First-principles data

Q: What does BSE on r2SCAN give for boron trifluoride (BF₃) [P1̄]?
A: The B K-edge linear dichroism is 35.60 Mb.